Calculated properties

NiCu (space group Pmma, orthorhombic)
functional: r²SCAN + SOC
Ni orbital moment for magnetization along the a axis: 0.037 μ_B
orbital magnetic moment of nickel with spins along the b axis: 0.040 μ_B

Co₃SnB (space group Pm-3m, cubic)
functional: r²SCAN + SOC
Co orbital moment for magnetization along the a axis: 0.018 μ_B